compound & case & functional & remark & result \\
\hline
Mo((CH3)3CN)2 adsorbed on Mo(111) & - & rev-vdW-DF2 & this method missed its lab check & ΔE$_{form}$ (ref. Mo(s), CH$_{4}$(g), NH$_{3}$(g), H$_{2}$(g)) 2.05 eV \\
Ru(CO)(acac) adsorbed on the (0001) facet of Ru & acac: acetylacetonate & rev-vdW-DF2 & this method missed its lab check & ΔE$_{form}$ (ref. Ru(s), CH$_{4}$(g), H$_{2}$O(g), H$_{2}$(g)) 5.67 eV \\